Relaxed structures from a DFT study of Ge on Al's site at the Sb core of the 90° Shockley partial in AlSb (F-43m)

They can include metastable forms and reference structures, such as a clean host or a free molecule. Learned potentials proposed many of the starting structures, and made any amorphous part.

The defect in the dipole's cell (Al287GeSb288, charge -1), relaxed in r2SCAN:
576
Lattice="21.3824 -21.4636 0.0156 23.9224 21.4636 -0.0279 0 0 17.4789" pbc="T T T"
Sb 22.248 -18.341 0.025
Al 24.746 -17.44 0.024
Sb 17.066 -14.757 0.023
Sb 24.631 -14.765 0.016
Al 19.594 -13.858 0.023
Al 27.118 -13.832 0.007
Sb 11.959 -11.184 0.027
Sb 19.561 -11.175 0.016
Sb 27.075 -11.173 0.004
Al 22.088 -10.283 0.012
Sb 29.579 -7.659 -0.002
Sb 22.123 -7.603 0.012
Al 32.087 -6.831 0.018
Al 9.374 -6.67 0.023
Al 17.094 -6.692 0.006
Al 24.646 -6.702 0.006
Sb 32.138 -4.197 0.027
Sb 39.442 -4.077 0.026
Sb 9.279 -3.991 0.026
Sb 17.226 -4.015 -0.001
Sb 24.776 -4.024 0.005
Al 4.178 -3.12 0.021
Al 19.793 -3.126 0.003
Al 27.301 -3.11 -0.005
Sb 34.202 -0.634 0.049
Sb 20.164 -0.465 -0.002
Sb 41.584 -0.452 0.014
Al 1.245 0.453 0.036
Sb 23.032 3.126 -0.001
Sb 38.571 3.063 0.039
Sb 15.641 3.262 -0.006
Al 25.574 4.032 -0.002
Al 41.09 4.021 0.012
Al 18.132 4.083 0.003
Sb 33.332 6.618 0.023
Sb 18.205 6.739 0.004
Sb 25.693 6.71 0.001
Al 20.706 7.619 -0.002
Al 28.233 7.593 0.005
Al 35.871 7.565 0.009
Sb 20.727 10.289 0.001
Sb 28.269 10.277 0.003
Al 15.713 11.125 0.018
Al 23.233 11.187 -0.003
Al 30.804 11.17 0.015
Sb 15.674 13.787 0.045
Sb 23.19 13.863 -0.006
Sb 30.774 13.857 0.001
Al 18.152 14.699 0.024
Al 25.702 14.76 -0.005
Sb 25.585 17.436 -0.012
Al 20.539 18.35 0.018
Al 34.589 -3.219 0.072
Sb 3.794 -0.453 0.103
Al 8.666 0.43 0.069
Al 39.022 0.381 0.098
Al 33.312 3.898 0.057
Al 15.098 0.674 0.322
Al 12.736 0.662 1.407
Sb 13.324 -3.893 2.025
Al 13.262 -6.599 2.123
Al 26.435 0.466 2.133
Sb 11.944 3.171 2.062
Al 7.072 4.078 2.147
Al 9.482 7.637 2.123
Sb 18.491 -18.325 2.21
Al 21.001 -17.423 2.211
Sb 20.874 -14.749 2.203
Sb 28.371 -14.724 2.174
Al 15.754 -13.893 2.208
Al 23.386 -13.858 2.199
Sb 15.751 -11.188 2.196
Sb 23.341 -11.183 2.194
Sb 30.836 -11.174 2.166
Al 33.36 -10.354 2.183
Al 18.29 -10.281 2.203
Al 25.849 -10.28 2.193
Al 10.697 -10.238 2.215
Sb 33.348 -7.706 2.184
Sb 18.331 -7.591 2.207
Sb 25.872 -7.609 2.191
Sb 10.709 -7.523 2.205
Al 35.829 -6.789 2.25
Al 20.874 -6.703 2.198
Al 28.383 -6.726 2.181
Sb 28.481 -4.053 2.18
Sb 5.496 -3.996 2.214
Sb 21.008 -4.022 2.204
Al 30.988 -3.172 2.177
Al 15.97 -3.069 2.164
Al 23.552 -3.113 2.188
Ge 38.239 -3.116 2.223
Al 8.023 -3.042 2.25
Sb 31.288 -0.498 2.166
Sb 37.629 -0.526 2.202
Sb 23.881 -0.444 2.185
Al 19.043 0.444 2.219
Al 42.824 0.474 2.175
Sb 4.612 3.116 2.192
Sb 19.3 3.119 2.189
Sb 26.836 3.128 2.178
Al 37.186 3.883 2.212
Al 21.81 4.029 2.188
Al 29.424 3.989 2.176
Al 14.389 4.149 2.151
Sb 37.137 6.607 2.191
Sb 21.929 6.706 2.185
Sb 29.509 6.682 2.185
Sb 14.454 6.791 2.183
Al 32.07 7.546 2.215
Al 16.966 7.61 2.189
Al 24.445 7.612 2.185
Sb 16.973 10.268 2.197
Sb 24.486 10.292 2.185
Sb 32.095 10.26 2.197
Al 19.47 11.159 2.187
Al 27.009 11.192 2.185
Sb 19.435 13.829 2.186
Sb 26.982 13.874 2.183
Al 21.928 14.741 2.182
Al 29.508 14.784 2.188
Sb 21.811 17.412 2.174
Al 24.3 18.333 2.173
Sb 23.957 21.003 2.181
Sb 35.783 -4.106 2.3
Sb 16.55 -0.449 2.257
Al 5.114 0.46 2.263
Sb 34.559 2.982 2.28
Sb 7.714 -0.368 2.42
Al 33.864 0.361 2.453
Sb 12.775 -0.406 3.939
Al 39.091 0.413 4.216
Sb 14.505 -7.522 4.345
Sb 32.116 -4.252 4.326
Al 12.167 -3.002 4.27
Al 30.065 0.45 4.287
Sb 15.557 3.111 4.315
Al 10.742 4.118 4.272
Sb 10.725 6.774 4.296
Al 20.574 18.353 4.346
Sb 22.259 -18.334 4.396
Al 24.759 -17.433 4.394
Sb 17.076 -14.757 4.386
Sb 24.634 -14.762 4.384
Al 19.602 -13.859 4.387
Al 27.133 -13.864 4.375
Sb 11.96 -11.191 4.393
Sb 19.567 -11.18 4.382
Sb 27.081 -11.198 4.372
Al 22.092 -10.287 4.379
Al 29.585 -10.323 4.356
Al 14.486 -10.234 4.371
Sb 29.578 -7.67 4.362
Sb 22.128 -7.61 4.377
Al 32.098 -6.883 4.364
Al 17.069 -6.659 4.389
Al 24.646 -6.703 4.374
Al 9.454 -6.545 4.394
Sb 39.483 -4.08 4.389
Sb 17.166 -3.97 4.399
Sb 24.772 -4.029 4.371
Sb 9.484 -3.812 4.4
Al 4.151 -3.131 4.389
Al 19.757 -3.107 4.386
Al 27.294 -3.13 4.362
Sb 3.79 -0.46 4.387
Sb 27.56 -0.458 4.353
Sb 41.639 -0.447 4.359
Al 15.276 0.423 4.416
Al 1.265 0.462 4.374
Al 22.688 0.461 4.402
Sb 23.042 3.128 4.372
Sb 30.665 3.082 4.389
Sb 38.588 3.078 4.366
Sb 8.247 3.256 4.365
Al 18.059 4.007 4.365
Al 25.582 4.036 4.361
Al 41.107 4.026 4.359
Sb 33.329 6.611 4.423
Sb 18.173 6.683 4.371
Sb 25.705 6.719 4.366
Al 13.22 7.64 4.366
Al 20.678 7.585 4.369
Al 28.245 7.614 4.362
Al 35.873 7.556 4.377
Sb 13.212 10.287 4.372
Sb 20.713 10.26 4.368
Sb 28.294 10.305 4.366
Al 15.722 11.129 4.38
Al 23.219 11.17 4.37
Al 30.833 11.219 4.371
Sb 15.693 13.786 4.4
Sb 23.181 13.846 4.368
Sb 30.84 13.927 4.366
Al 18.171 14.697 4.359
Al 25.69 14.748 4.366
Sb 25.567 17.422 4.362
Al 34.539 -3.272 4.548
Sb 20.137 -0.445 4.462
Al 33.307 3.891 4.461
Al 8.83 0.666 4.704
Sb 34.062 -0.662 5.024
Al 11.189 0.653 5.787
Sb 31.411 -0.655 6.295
Sb 11.917 3.167 6.439
Sb 30.834 -11.181 6.541
Al 28.385 -6.748 6.55
Sb 28.472 -4.084 6.543
Sb 13.313 -3.89 6.545
Al 30.995 -3.284 6.508
Sb 37.995 -0.469 6.461
Al 42.856 0.476 6.538
Al 14.411 4.038 6.513
Al 29.388 4.031 6.544
Sb 14.441 6.706 6.532
Al 9.486 7.624 6.497
Al 19.463 11.152 6.548
Sb 19.433 13.824 6.543
Al 29.493 14.757 6.546
Sb 21.802 17.42 6.542
Al 24.298 18.338 6.548
Sb 18.476 -18.328 6.581
Al 20.992 -17.429 6.582
Sb 20.87 -14.753 6.576
Sb 28.368 -14.718 6.576
Al 23.385 -13.863 6.571
Al 15.801 -13.844 6.568
Sb 15.772 -11.154 6.552
Sb 23.339 -11.186 6.566
Al 18.31 -10.27 6.564
Al 25.848 -10.286 6.555
Al 33.343 -10.326 6.57
Al 10.697 -10.239 6.575
Sb 33.336 -7.677 6.573
Sb 18.348 -7.589 6.558
Sb 25.87 -7.616 6.557
Sb 10.707 -7.526 6.576
Al 35.842 -6.841 6.614
Al 20.888 -6.703 6.561
Al 13.258 -6.599 6.551
Sb 5.469 -4.03 6.565
Sb 21.021 -4.027 6.556
Al 7.983 -3.066 6.566
Al 23.564 -3.117 6.558
Al 38.217 -3.143 6.565
Al 15.926 -3.036 6.607
Sb 23.914 -0.451 6.573
Al 4.899 0.449 6.617
Al 18.827 0.453 6.632
Al 26.433 0.484 6.552
Sb 4.605 3.126 6.569
Sb 19.273 3.112 6.557
Sb 26.82 3.145 6.555
Al 21.796 4.017 6.553
Al 37.299 4 6.57
Al 7.074 4.085 6.577
Sb 21.921 6.698 6.555
Sb 29.495 6.714 6.557
Sb 37.199 6.691 6.558
Al 16.943 7.587 6.551
Al 24.441 7.601 6.552
Al 32.051 7.586 6.575
Sb 16.964 10.252 6.562
Sb 24.48 10.28 6.554
Sb 32.087 10.288 6.561
Al 27.004 11.175 6.552
Sb 26.969 13.855 6.55
Al 21.925 14.746 6.55
Sb 24.013 21.018 6.556
Sb 35.819 -4.193 6.659
Sb 7.385 -0.445 6.661
Sb 34.755 3.076 6.661
Sb 16.217 -0.364 6.777
Al 35.531 0.491 6.914
Sb 11.153 -0.432 8.301
Al 11.795 -3.03 8.632
Al 30.353 0.451 8.593
Al 10.752 4.102 8.636
Al 27.128 -13.816 8.747
Sb 27.094 -11.152 8.743
Al 14.499 -10.262 8.741
Al 29.607 -10.28 8.725
Sb 14.54 -7.568 8.713
Sb 29.626 -7.613 8.736
Al 17.095 -6.69 8.746
Al 24.655 -6.697 8.744
Sb 32.2 -4.076 8.744
Sb 39.484 -4.117 8.713
Sb 17.227 -4.013 8.741
Sb 24.792 -4.017 8.741
Al 19.793 -3.124 8.747
Al 27.324 -3.111 8.726
Sb 20.167 -0.462 8.746
Sb 41.674 -0.462 8.724
Sb 27.757 -0.449 8.658
Al 39.16 0.438 8.653
Al 22.694 0.463 8.741
Sb 8.309 3.119 8.731
Sb 23.031 3.131 8.743
Sb 30.703 3.111 8.698
Sb 15.64 3.262 8.734
Al 25.572 4.037 8.742
Al 41.116 4.039 8.747
Al 18.13 4.088 8.742
Sb 18.203 6.745 8.74
Sb 25.691 6.714 8.744
Sb 10.716 6.755 8.679
Al 13.222 7.601 8.714
Al 20.703 7.627 8.739
Al 28.231 7.596 8.748
Al 35.878 7.574 8.74
Sb 13.215 10.253 8.722
Sb 20.722 10.297 8.741
Sb 28.267 10.28 8.745
Al 23.23 11.189 8.739
Sb 23.187 13.864 8.74
Sb 30.771 13.861 8.74
Al 18.181 14.685 8.728
Al 25.7 14.759 8.738
Sb 25.581 17.434 8.735
Al 20.554 18.323 8.733
Sb 22.255 -18.336 8.77
Al 24.752 -17.433 8.767
Sb 24.641 -14.755 8.757
Sb 17.075 -14.743 8.76
Al 19.604 -13.849 8.761
Sb 11.961 -11.177 8.764
Sb 19.567 -11.167 8.755
Al 22.094 -10.277 8.751
Sb 22.13 -7.597 8.751
Al 9.372 -6.669 8.763
Al 32.138 -6.75 8.753
Sb 9.277 -3.99 8.767
Al 4.176 -3.123 8.766
Al 8.663 0.429 8.811
Al 1.269 0.459 8.804
Sb 38.595 3.085 8.761
Al 33.314 3.949 8.786
Sb 33.33 6.654 8.755
Al 15.72 11.115 8.752
Al 30.801 11.174 8.75
Sb 15.697 13.771 8.782
Al 34.723 -3.279 8.895
Sb 3.809 -0.454 8.857
Al 15.096 0.674 9.062
Sb 35.278 -0.67 9.355
Al 12.734 0.662 10.147
Sb 37.868 -0.654 10.712
Sb 13.324 -3.891 10.764
Sb 31.332 -0.492 10.847
Sb 11.943 3.171 10.801
Sb 20.876 -14.746 10.943
Sb 28.368 -14.725 10.915
Al 15.757 -13.887 10.945
Al 23.389 -13.854 10.939
Sb 15.753 -11.183 10.935
Sb 23.347 -11.178 10.933
Sb 30.827 -11.179 10.907
Al 33.345 -10.358 10.918
Al 18.294 -10.277 10.942
Al 25.856 -10.273 10.931
Sb 33.332 -7.712 10.922
Sb 18.335 -7.588 10.946
Sb 25.885 -7.601 10.927
Sb 10.71 -7.521 10.944
Al 20.88 -6.699 10.937
Al 28.398 -6.713 10.918
Al 13.263 -6.597 10.863
Sb 21.02 -4.018 10.942
Sb 28.503 -4.038 10.915
Al 38.26 -3.293 10.925
Al 31.018 -3.166 10.929
Al 15.97 -3.067 10.904
Al 23.568 -3.109 10.926
Sb 23.93 -0.442 10.917
Al 26.504 0.459 10.871
Al 42.806 0.477 10.928
Sb 4.611 3.115 10.935
Sb 19.299 3.124 10.928
Sb 26.847 3.127 10.913
Al 37.183 3.894 10.933
Al 21.808 4.037 10.931
Al 29.433 3.983 10.923
Al 7.071 4.077 10.888
Al 14.389 4.148 10.89
Sb 37.139 6.616 10.923
Sb 21.925 6.715 10.928
Sb 29.513 6.679 10.923
Sb 14.455 6.79 10.922
Al 9.477 7.633 10.862
Al 16.966 7.609 10.928
Al 24.443 7.616 10.929
Sb 16.974 10.265 10.938
Sb 24.481 10.296 10.929
Sb 32.093 10.273 10.934
Al 19.467 11.171 10.93
Al 27.006 11.192 10.929
Sb 19.423 13.84 10.933
Sb 26.977 13.875 10.928
Al 21.917 14.746 10.926
Al 29.505 14.782 10.931
Sb 21.797 17.417 10.924
Al 24.287 18.33 10.919
Sb 23.942 21.003 10.933
Sb 18.492 -18.32 10.952
Al 21.004 -17.419 10.954
Al 10.699 -10.236 10.954
Al 35.832 -6.876 11.005
Sb 5.491 -3.998 10.96
Al 8.019 -3.043 10.993
Sb 16.549 -0.447 10.998
Al 19.041 0.449 10.961
Al 5.116 0.46 11.017
Sb 34.537 3.049 11.013
Al 32.066 7.565 10.954
Sb 35.811 -4.235 11.092
Sb 7.715 -0.369 11.166
Al 33.809 0.456 11.238
Sb 12.775 -0.405 12.679
Al 12.166 -3.002 13.009
Sb 41.494 -0.456 13.046
Al 38.904 0.447 13.041
Al 10.742 4.115 13.011
Sb 10.724 6.771 13.033
Sb 22.256 -18.335 13.139
Al 24.756 -17.433 13.136
Sb 17.068 -14.759 13.125
Sb 24.631 -14.762 13.124
Al 19.598 -13.861 13.126
Al 27.13 -13.864 13.115
Sb 11.964 -11.187 13.132
Sb 19.567 -11.18 13.121
Sb 27.079 -11.197 13.112
Al 22.093 -10.286 13.117
Al 29.582 -10.319 13.097
Al 14.489 -10.23 13.11
Sb 29.576 -7.665 13.104
Sb 22.133 -7.608 13.114
Sb 14.508 -7.519 13.084
Al 32.092 -6.866 13.104
Al 17.072 -6.657 13.128
Al 24.653 -6.699 13.11
Al 9.455 -6.547 13.135
Sb 32.106 -4.232 13.097
Sb 17.171 -3.968 13.137
Sb 24.789 -4.024 13.107
Sb 9.485 -3.814 13.14
Al 4.141 -3.133 13.134
Al 19.763 -3.104 13.122
Al 27.315 -3.119 13.105
Sb 3.773 -0.462 13.133
Sb 27.642 -0.452 13.094
Al 30.19 0.411 13.074
Al 1.243 0.459 13.128
Al 22.709 0.458 13.128
Sb 15.557 3.112 13.055
Sb 23.048 3.128 13.108
Sb 30.681 3.075 13.131
Sb 38.559 3.11 13.108
Sb 8.247 3.254 13.104
Al 18.058 4.011 13.106
Al 25.591 4.03 13.101
Al 41.101 4.023 13.098
Sb 18.171 6.687 13.113
Sb 25.709 6.714 13.104
Al 13.218 7.638 13.102
Al 20.674 7.596 13.113
Al 28.25 7.606 13.105
Al 35.877 7.561 13.118
Sb 13.208 10.283 13.104
Sb 20.704 10.274 13.117
Sb 28.295 10.3 13.106
Al 15.725 11.108 13.13
Al 23.213 11.176 13.114
Al 30.833 11.217 13.115
Sb 23.17 13.853 13.115
Sb 30.841 13.925 13.107
Al 18.169 14.71 13.126
Al 25.682 14.75 13.11
Sb 25.553 17.424 13.11
Al 20.534 18.342 13.1
Sb 39.465 -4.086 13.167
Al 34.545 -3.281 13.242
Sb 20.151 -0.443 13.193
Al 15.274 0.425 13.155
Al 33.295 3.942 13.208
Sb 33.325 6.647 13.161
Sb 15.704 13.754 13.163
Al 8.834 0.665 13.446
Sb 34.115 -0.666 13.62
Al 11.192 0.654 14.528
Sb 31.468 -0.652 15.167
Sb 11.919 3.168 15.179
Al 9.483 7.618 15.234
Sb 18.455 -18.335 15.321
Al 20.977 -17.437 15.32
Sb 20.86 -14.76 15.315
Sb 28.364 -14.722 15.315
Al 23.376 -13.868 15.311
Al 15.799 -13.843 15.311
Sb 15.772 -11.153 15.292
Sb 23.333 -11.191 15.306
Sb 30.828 -11.189 15.278
Al 18.31 -10.27 15.304
Al 25.842 -10.289 15.295
Al 33.338 -10.337 15.302
Al 10.698 -10.242 15.317
Sb 33.319 -7.693 15.309
Sb 18.349 -7.589 15.296
Sb 25.863 -7.618 15.297
Sb 10.709 -7.528 15.315
Al 35.819 -6.842 15.345
Al 20.889 -6.703 15.298
Al 28.376 -6.743 15.291
Al 13.259 -6.599 15.29
Sb 28.466 -4.076 15.296
Sb 5.469 -4.032 15.303
Sb 21.025 -4.028 15.292
Sb 13.314 -3.891 15.283
Al 30.991 -3.275 15.293
Al 38.164 -3.153 15.317
Al 7.983 -3.067 15.304
Al 23.568 -3.118 15.292
Al 15.927 -3.036 15.344
Sb 23.929 -0.453 15.299
Sb 37.917 -0.484 15.303
Al 26.454 0.473 15.282
Al 42.734 0.455 15.266
Sb 4.605 3.124 15.308
Sb 19.274 3.111 15.294
Sb 26.829 3.137 15.293
Al 14.411 4.039 15.252
Al 21.798 4.014 15.288
Al 29.401 4.014 15.295
Al 37.276 4.008 15.33
Al 7.074 4.082 15.315
Sb 14.44 6.707 15.271
Sb 21.923 6.696 15.291
Sb 29.5 6.701 15.297
Sb 37.199 6.697 15.304
Al 16.944 7.583 15.298
Al 24.443 7.598 15.289
Al 32.053 7.582 15.331
Sb 16.964 10.247 15.316
Sb 24.481 10.278 15.291
Sb 32.089 10.284 15.306
Al 19.457 11.163 15.304
Al 27.005 11.172 15.291
Sb 19.419 13.839 15.313
Sb 26.969 13.853 15.287
Al 21.912 14.757 15.298
Al 29.493 14.755 15.286
Sb 21.778 17.434 15.298
Al 24.278 18.343 15.295
Sb 23.929 21.018 15.282
Sb 35.771 -4.199 15.393
Sb 7.386 -0.447 15.4
Al 4.9 0.448 15.352
Al 18.831 0.452 15.363
Sb 34.742 3.098 15.37
Sb 16.22 -0.364 15.513
Al 35.452 0.501 15.552
Sb 11.156 -0.432 17.04
Al 11.797 -3.031 17.37
Sb 27.699 -0.449 17.435
Al 30.295 0.415 17.372
Al 10.754 4.102 17.376
Sb 10.716 6.756 17.418
Al 14.497 -10.266 17.482
Al 29.585 -10.314 17.464
Sb 14.539 -7.571 17.453
Al 22.691 0.459 17.464
Sb 8.31 3.119 17.469
Sb 30.694 3.082 17.456
Al 13.222 7.601 17.454
Sb 13.212 10.252 17.458
